First-principles data

Q: What does r²SCAN with spin–orbit coupling give for electron carriers in Ag₂GeF₆ (space group P2₁/c)?
A: The largest ratio of power factor to scattering time at room temperature is 3.0 ×10¹⁰ W/(m K² s), the largest ratio of power factor to scattering time at 600 K is 8.5 ×10¹⁰ W/(m K² s) and the largest ratio of power factor to scattering time at 900 K is 15 ×10¹⁰ W/(m K² s).

Task: estimate the r2SCAN result for normal spinel Mg₂SnO₄ (space group Fd3̄m).
Answer: √⟨u²⟩ per Cartesian component for Mg at 298 K 0.070 Å, √⟨u²⟩ per Cartesian component for Sn at 298 K 0.060 Å and √⟨u²⟩ per Cartesian component for O at 298 K 0.073 Å

Q: What does r2SCAN give for AlTi₃N₄ (space group Pm3̄m)?
A: The pressure derivative of the highest mode frequency is 3.4 cm-1/GPa, the Grüneisen parameter of the highest-frequency mode is 1.65, the min. Grüneisen γ (modes ≥ 50 cm-1) is 1.08 and the B0 is 286 GPa.

Q: What does PBEsol+U give for MgRu₂O₆ (space group P4₂/mnm)?
A: The ε(0) is 27.3.

Q: What does r²SCAN+rVV10 give for MgGa₂Te₄ (space group R3̄m) (absolute temperature 300 K)?
A: The median group velocity of heat-carrying phonons along the direction of lowest thermal conductivity is 1.4 km s⁻¹ and the median lifetime of phonons carrying heat along the worst-conducting direction is 120 ps.

Q: What does r²SCAN+U give for Ni₄Ta₂O₉ (space group P3̄c1)?
A: The maximum phonon frequency is 801 cm^-1, the mean phonon frequency is 356 cm^-1, the Debye temperature θD from the average phonon frequency is 683 K, the widest phononic band gap is 0 cm^-1, the ZPE is 66.2 meV per atom and the specific heat cv at 298 K is 0.388 J/(g K).

Task: estimate the r²SCAN with spin–orbit coupling result for hole-type charge carriers in Mg₂SnGeP₄ (space group I4̄).
Answer: largest ratio of power factor to scattering time at room temperature 16 ×10¹⁰ W/(m K² s), largest ratio of power factor to scattering time at 600 K 46 ×10¹⁰ W/(m K² s) and largest ratio of power factor to scattering time at 900 K 70 ×10¹⁰ W/(m K² s)

Task: estimate the r2SCAN result for Mg₆Sn₂Si (space group Immm).
Answer: mean phonon frequency 186 cm^-1, Debye temperature θD from the average phonon frequency 357 K, widest phononic band gap 0 cm^-1, ZPE 34.6 meV per atom and specific heat cv at 298 K 0.507 J/(g K)